Calculated properties

## Mo segregated at the Σ9 (221)[1-10] symmetric tilt grain boundary in fcc Cu, solute concentration at the boundary of 1 atom/0.77 nm²
PBEsol results
remark: only its sign in r2SCAN was checked against measurements
change in ideal work of separation per segregant atom, Rice-Wang thermodynamic model, segregant at its most favourable site on either fracture surface (negative if embrittling): 0.02 eV

## a shorted capacitor of polar (Pca21) HfO2 (001) between O-ended RuO2(100) electrodes, 8 cation planes thick, rutile RuO2 strained to fit the film, abrupt single-domain model, polarization counted from cubic fluorite
RPBE on r²SCAN+rVV10 geometries results
remark: the same calculation in HSE06 missed its lab check; an electrode reconstructed; sensitive to spin
n-type Schottky barrier with polarisation pointing away from the interface: 3.74 eV
n-type SBH (polarization into the interface): 2.18 eV
Φ_p (P pointing away from the interface): 0.78 eV
φ_Bp at the interface where P points from the film into the electrode: 2.35 eV